When In8N7As [R3] is calculated with GFN1-xTB (tight binding) (remark: doubtful: it relaxed to a cell whose proportions differ from the given one's by over 8%), the lowest optical phonon at the zone centre (negative if imaginary) is 58.37 cm⁻¹.

When Pb2CdSn3Te6 [P4/mmm] is calculated with DFT-PBE, the lowest optical phonon at the zone centre (negative if imaginary) is -43.34 cm⁻¹.